DFT results

Crystal  Symmetry  Case  Method  Remark  Result
Mg$_2$Co$_3$Ga  #194  -  PBEsol  -  lowest optical phonon at the zone centre (negative if imaginary) 106.1 cm⁻¹
LaBi2Sb2  Cmcm  (001) surface, 4.7 Å film  LDA  -  surface energy 0.62 J/m²
CsRbTeF6  P3  neutral F vacancy (2-fold site), 27-atom cell  r2SCAN  -  net spin moment of the cell 1 μB; largest spin moment on one atom 0.233 μB
Ca2Ag6Zn  P-3m1  -  r2SCAN  doubtful  density of states within about 0.2 eV of the Fermi level 0.230 states/eV per atom
Ag$_3$Cd$_2$BiO$_6$  #12  -  PBEsol  without LO-TO splitting  highest zone-center phonon 556 cm⁻¹
Cs$_2$HgClBr$_3$  #71  -  HISS+SOC  -  calculated band gap 2.70 eV
BaLa$_3$TeS$_3$  #74  -  PBEsol  -  density of states within about 0.4 eV of the Fermi level 0.528 states/eV per atom; energy of mixing from BaLa3Te4 and BaLa3S4 in the Cmmm structure 114.6 meV/atom
BaNiGe  Cmce  -  PBEsol  without LO-TO splitting  highest zone-center phonon 338 cm⁻¹
Ba$_3$Ti$_2$MnO$_9$  #164  Mn$_\text{Ti}$[0], supercell size: 45 atoms  vdW-DF-C09  -  net spin moment of the cell 12 μB; largest spin moment on one atom 2.518 μB
In$_3$Al$_2$GaN$_5$As  #8  -  BLYP  doubtful: it includes the strain energy of another functional's geometry  formation energy -0.31 eV per atom
TiZrSeO5  Pm  -  EV93  -  density of states within about 0.4 eV of the Fermi level 0.258 states/eV per atom; spin polarisation near the Fermi level 24.81 %; largest spin moment on one atom 0.070 μB
TaPt$_5$  #65  (010) slab, 11.8 Å thick  PBEsol  -  work function 5.03 eV